With CCSD(T)//ωB97X-D3(BJ), we obtain for the gas-phase dissociative electron attachment e⁻ + Al(O)H → AlO + H⁻ (remark: not checked against measurements) a thermochemical reaction threshold ΔE(0 K) of 2.44 eV.
With PBE0-D3(BJ)//ωB97X-D3(BJ), we obtain for the gas-phase dissociative electron attachment e⁻ + WF5(NEtMe) → WF5⁻ + NEtMe (remark: not checked against measurements) a thermochemical reaction threshold ΔE(0 K) of 0.79 eV.
With r2SCAN-D4//ωB97X-D3(BJ), we obtain for the gas-phase dissociative electron attachment e⁻ + Nb(NtBu)F2 → NbF2 + NtBu⁻ (remark: not checked against measurements) a thermochemical reaction threshold ΔE(0 K) of 4.82 eV.
Calculations on the gas-phase dissociative ionization e⁻ + HfCl2(NH2) → HfCl(NH2)⁺ + Cl + 2 e⁻ with B2GP-PLYP-D3(BJ)//ωB97X-D3(BJ) (remark: not checked against measurements) yield a thermochemical reaction threshold ΔE(0 K) of 12.08 eV.